Calculated properties

Task: estimate the HSE06-D3(BJ)//r2SCAN+rVV10 result for the reaction H2S(g) → SH* + H* (dissociative adsorption; SH goes to the In atom and H to the P atom) at two top atoms that face each other across a trough (bare In and bare P) on clean InP(110) surface (A_cell = 1.47 nm²) (remark: r2SCAN+rVV10 missed its lab check on barriers).
Answer: barrier height ΔE‡ referenced to the adsorbed reactant state 0.25 eV, saddle-point energy relative to the reactant asymptote -0.72 eV and backward energy barrier 0.31 eV

Q: What does rev-vdW-DF2//r2SCAN+rVV10 give for the etch step CH3Cl(g) → CH3 (on 2 Ni) + Cl (on 4 Ni) (CH3Cl breaking its C-Cl bond) on clean Ni(100) slab (0.96 nm² slab cell) (remark: not checked against measurements)?
A: The intrinsic barrier from the adsorbed state is 0.39 eV, the saddle-point energy relative to the separated reactants is -0.16 eV, the energy barrier for the back reaction is 2.01 eV and the largest cumulative energy rise between any state and a later one on the reaction pathway is 0.39 eV.

Task: estimate the r2SCAN+rVV10 result for the reaction O-GaMe2* + N2O → O-GaMe(OMe)* + N2 (oxidant's insertion; following O-H* + GaMe3 → O-GaMe2* + CH4; the grafted Ga is bonded to one O and one OH of the surface) on low-cristobalite SiO2(101) carrying 4.9 single (Q³) SiOH groups per 100 Å² (A_cell = 1.63 nm²) (remark: not checked against measurements).
Answer: barrier height ΔE‡ referenced to the adsorbed reactant state 2.02 eV, saddle-point energy relative to the reactant asymptote 1.74 eV, ΔE‡_rev (adsorbed products → TS) 4.67 eV and overall barrier height including desorption, max(Ej − Ei) over all states i and later states j 2.02 eV

Task: estimate the HSE06-D3(BJ)//r2SCAN+rVV10 with a CCSD(T) cluster correction result for the etch step (*Si)2(*SiBr)SiBr + H(g) → (*Si)(*SiBr)SiHBr + *Si• (H• breaking the Si-Si back bond) on Si(100)-(2×1) passivated with one Br per dimer atom (two per dimer) (1.18 nm² slab cell) (remark: this method missed its lab check on barriers; semilocal DFT tends to lower or remove radicals' barriers; the saddle may be that of another motion).
Answer: intrinsic barrier from the adsorbed state 0.07 eV, saddle-point energy relative to the separated reactants 0.04 eV, energy barrier for the back reaction 0.75 eV and largest cumulative energy rise between any state and a later one on the reaction pathway 0.07 eV

Q: What does PBE0-D3(BJ) on r2SCAN+rVV10 geometries give for the reaction Se-Se + H2S → Se-SH + H-Se of one molecule with one Se-Se bond in GeSe2 with an amorphous structure (at the bond with the most stable TS found) (remark: barely checked against measurements; a learned potential made the glass; probably about 0.2 eV too low, to judge by coupled cluster on molecules; a higher saddle may lie on the way)?
A: The activation energy Ea from the lowest-energy pre-reaction state at the bond is 1.31 eV.

Q: What does rev-vdW-DF2 on r2SCAN+rVV10 geometries give for the reaction Al-N + NH3 → Al-NH2 + H-N of one molecule with one Al-N bond in amorphous Al3O3N (at one 1.92 Å bond picked as typical, with the attacked Al bonded to 2 O and 2 N, and the leaving N to 4 Al at angles of 100°, 101° and 113° to the bond) (remark: barely checked against measurements; a learned potential made the glass; other bonds change too; probably about 0.2 eV too low, to judge by coupled cluster on molecules; the search is unsure in glasses with a metal; includes the molecule's move from another atom, where it may react more easily)?
A: The activation energy Ea from the lowest-energy pre-reaction state at the bond is 2.01 eV.

Q: What does RPBE//r2SCAN+rVV10 give for the reaction PH2C(CH3)3(g) → PHC(CH3)3* + H* (dissociative adsorption; PHC(CH3)3 goes to the Ge rest atom and H to the Ge adatom) at an adatom and the nearest rest atom (bare Ge and bare Ge) on clean Ge(111)-2x2, adatom model (in-plane supercell area 1.66 nm²) (remark: r2SCAN+rVV10 missed its lab check on barriers)?
A: The forward reaction barrier from the adsorbed state is 0.50 eV, the ΔETS with reactants at infinite separation as reference is 0.69 eV, the activation energy for the back reaction is 0.66 eV and the max(Ej − Ei) over all states i and later states j of the reaction path is 0.69 eV.

Q: What does rev-vdW-DF2//r2SCAN+rVV10 give for the reaction O-H* + SiF4 → O-SiF3* + HF (first ligand exchange) on hydroxylated Al2O3(0001) of the α phase, with 15.3 bridging OH groups per nm² (A_cell = 1.37 nm²) (remark: r2SCAN+rVV10 missed its lab check on barriers; a lower path may exist)?
A: The barrier height ΔE‡ referenced to the adsorbed reactant state is 0.36 eV, the saddle-point energy relative to the reactant asymptote is -0.41 eV, the reverse barrier (from the adsorbed state) is 0.36 eV and the overall barrier height including desorption, max(Ej − Ei) over all states i and later states j is 0.76 eV.

Task: estimate the HSE06-D3(BJ)//r2SCAN+rVV10 result for the etch step *Ga + *NH2 + HCl(g) + H2O(g) → *Ga-Cl + H2O(g) + NH3(g) (HCl turning NH2 into NH3, with H2O as the proton's relay) on (10-10) surface of GaN with one NH2 bonded to each outermost gallium atom and one H to each outermost nitrogen atom (A_cell = 0.99 nm²) (remark: not checked against measurements; a higher saddle may lie on the way; a lower path may exist; the saddle covers only a later part of the step).
Answer: activation energy barrier with the start of the path taken as zero 1.20 eV and saddle-point energy relative to the separated-reactant asymptote -0.99 eV

Task: estimate the HSE06-D3(BJ)//r2SCAN+rVV10 result for the reaction H2(g) + C2H5* → H* + C2H6(g) (exchange with a surface group; the molecule's H atom bonds to the surface group's C atom, and the rest of the molecule stays on the surface) at a surface In atom on otherwise H-covered InN(0001) (H on three top atoms in four, a neighbouring In bears H, 1.30 nm² cell) (remark: not checked against measurements).
Answer: forward reaction barrier from the adsorbed state 1.01 eV, ΔETS with reactants at infinite separation as reference 0.81 eV and ΔE‡_rev (adsorbed products) 1.46 eV

Task: estimate the r2SCAN+rVV10 result for the reaction Zn-O + H2 → Zn-H + H-O of one molecule with one Zn-O bond in InGaZnO4 with an amorphous structure (at the bond with the most stable TS found) (remark: barely checked against measurements; a learned potential made the glass; probably about 0.2 eV too low, to judge by coupled cluster on molecules; the search is unsure in glasses with a metal; reducing the cations instead may be far more favourable).
Answer: activation energy Ea from the lowest-energy pre-reaction state at the bond 0.91 eV

Task: estimate the HSE06-D3(BJ)//r2SCAN+rVV10 result for the ligand transfer F* + AlCl2(CH3) → Cl* + AlFCl(CH3), which hands Cl to a top Sc atom (originally bonded to 5 F) on fivefold-coordinated site on ScF3(100) (1.62 nm² slab cell) (remark: r2SCAN+rVV10 missed its lab check on barriers; no saddle was found).
Answer: intrinsic barrier from the adsorbed state 2.70 eV